{"formula": "AlB2As3", "sg": "I-4m2", "case": "at 5 GPa", "xc": "r²SCAN", "lowest optical phonon at the zone centre (negative if imaginary) [cm⁻¹]": 106.8, "lattice thermal conductivity across the c axis at 300 K [W/(m K)]": 124.1}
{"formula": "Ti₂PtNiGe₂", "sg": "R3m", "xc": "CAM-B3LYP", "lowest optical phonon at the zone centre (negative if imaginary) [cm⁻¹]": 116.9}
{"formula": "Ca3Mg2Al", "sg": "P4/mmm", "xc": "PET-MAD-S 1.6 (machine-learned potential)", "lowest optical phonon at the zone centre (negative if imaginary) [cm⁻¹]": 99.15}
{"formula": "V₅Pd", "sg": "Cmmm", "case": "at 3 GPa", "xc": "MACE-MPA-0 (machine-learned potential)", "lowest optical phonon at the zone centre (negative if imaginary) [cm⁻¹]": 112.3}
{"formula": "WCu3", "sg": "Pm-3m", "case": "on the lattice of WRu3", "xc": "HSE", "lowest optical phonon at the zone centre (negative if imaginary) [cm⁻¹]": 120.1}
{"formula": "MnSb₂ (manganese diantimonide)", "sg": "Pnnm", "xc": "GGA-PBEsol", "lowest optical phonon at the zone centre (negative if imaginary) [cm⁻¹]": 78.18}
{"formula": "Al₄N₃P", "sg": "Pm", "case": "biaxially strained by -1.5% in the (001) plane", "xc": "HISS", "lowest optical phonon at the zone centre (negative if imaginary) [cm⁻¹]": 170.4}
{"formula": "Ca₃AlO", "sg": "Pm3̄m", "case": "-0.5% [110] uniaxial strain", "xc": "GGA-PBEsol", "lowest optical phonon at the zone centre (negative if imaginary) [cm⁻¹]": 147.3}
{"formula": "GeTiO₄", "sg": "C222₁", "xc": "GGA-PBEsol", "lowest optical phonon at the zone centre (negative if imaginary) [cm⁻¹]": -28.44}
{"formula": "TaFeIr₂", "sg": "I4̄m2", "xc": "MACE-MPA-0 (machine-learned potential)", "remark": "not the ground state", "lowest optical phonon at the zone centre (negative if imaginary) [cm⁻¹]": 95.75}
{"formula": "YCo₂NiB", "sg": "P4/mmm", "xc": "GGA-PBEsol", "lowest optical phonon at the zone centre (negative if imaginary) [cm⁻¹]": 78.77}
{"formula": "isoferroplatinum (FePt₃)", "case": "-1.5% [110] uniaxial strain", "xc": "MEAM (force field)", "remark": "not the ground state", "lowest optical phonon at the zone centre (negative if imaginary) [cm⁻¹]": 121.4}
{"formula": "BaCa4Cd", "sg": "P4/mmm", "case": "+1.5% biaxial strain in the (001) plane", "xc": "HSE", "lowest optical phonon at the zone centre (negative if imaginary) [cm⁻¹]": 40.91}
{"formula": "3R-molybdenum diselenide", "sg": "R3m", "case": "+0.5% [11̄00] uniaxial strain", "xc": "PET-MAD-S 1.6+D3(BJ) (machine-learned potential)", "lowest optical phonon at the zone centre (negative if imaginary) [cm⁻¹]": 158.2}
{"formula": "Cu₂CdSnS₂Se₂", "sg": "C2", "case": "biaxially strained by +0.75% in the (001) plane", "xc": "r²SCAN", "lowest optical phonon at the zone centre (negative if imaginary) [cm⁻¹]": 54.25}
{"formula": "Hf₃Mn₂In", "sg": "Cmmm", "case": "at the lattice parameters of Hf₃Ti₂In", "xc": "MACE-MPA-0 (machine-learned potential)", "lowest optical phonon at the zone centre (negative if imaginary) [cm⁻¹]": 63.63}
{"formula": "Ag₅Cu₃", "sg": "P4/mmm", "xc": "PET-OMat-S (machine-learned potential)", "lowest optical phonon at the zone centre (negative if imaginary) [cm⁻¹]": 46.37}
{"formula": "RbCaAuS₂", "sg": "Cmme", "xc": "HSE", "lowest optical phonon at the zone centre (negative if imaginary) [cm⁻¹]": -33.34}
{"formula": "chalcopyrite copper gallium disulfide", "sg": "I4̄2d", "case": "biaxially strained by -1.5% in the (001) plane", "xc": "HSE", "lowest optical phonon at the zone centre (negative if imaginary) [cm⁻¹]": 81.56}
{"formula": "BaAuIn₃", "sg": "I4mm", "case": "+2% (110) biaxial strain, out-of-plane dimension fixed", "xc": "PET-MAD-S 1.6 (machine-learned potential)", "lowest optical phonon at the zone centre (negative if imaginary) [cm⁻¹]": 45.00}
{"formula": "Sn₅Ge₂Si₃", "sg": "R3m", "xc": "PET-OMAD-S (machine-learned potential)", "lowest optical phonon at the zone centre (negative if imaginary) [cm⁻¹]": 26.66}
{"formula": "Ca₂ZnO₂Br₂", "sg": "C2/m", "xc": "HSE", "lowest optical phonon at the zone centre (negative if imaginary) [cm⁻¹]": 55.54}
{"formula": "YNiB₂", "sg": "Amm2", "xc": "r²SCAN", "lowest optical phonon at the zone centre (negative if imaginary) [cm⁻¹]": 146.4}
{"formula": "LaCoZn", "sg": "P-6m2", "xc": "GGA-PBEsol", "lowest optical phonon at the zone centre (negative if imaginary) [cm⁻¹]": 82.72}
{"formula": "wolframite-type gallium tantalate", "case": "biaxially strained by +1.2% in the (001) plane", "xc": "MACE-MPA-0+D3(BJ) (machine-learned potential)", "lowest optical phonon at the zone centre (negative if imaginary) [cm⁻¹]": 105.8}
{"formula": "MgHg3S2Se2", "sg": "R3m", "xc": "GGA-PBEsol", "lowest optical phonon at the zone centre (negative if imaginary) [cm⁻¹]": 19.74}
{"formula": "Zr₂MoAu", "sg": "P4/mmm", "xc": "HSE", "lowest optical phonon at the zone centre (negative if imaginary) [cm⁻¹]": 93.15}
{"formula": "TeO₂ (tellurium dioxide)", "sg": "C2", "case": "at 1.5 GPa", "xc": "r²SCAN", "remark": "doubtful: it relaxed to a cell whose proportions differ from the given one's by over 8%", "lowest optical phonon at the zone centre (negative if imaginary) [cm⁻¹]": 113.2}
{"formula": "Li₂AlBS₄", "sg": "I4̄", "xc": "HSE", "lowest optical phonon at the zone centre (negative if imaginary) [cm⁻¹]": 146.1}
{"formula": "Ba2LaNbO6", "sg": "C2/m", "case": "-2% uniaxial strain along [100]", "xc": "HSE", "lowest optical phonon at the zone centre (negative if imaginary) [cm⁻¹]": 65.68}
{"formula": "RhBr3", "sg": "C2/m", "xc": "r2SCAN+D3(BJ)", "lowest optical phonon at the zone centre (negative if imaginary) [cm⁻¹]": 77.75}
{"formula": "Ni₆Ga₄AlIn", "sg": "I4/mmm", "xc": "r²SCAN", "lowest optical phonon at the zone centre (negative if imaginary) [cm⁻¹]": 65.63}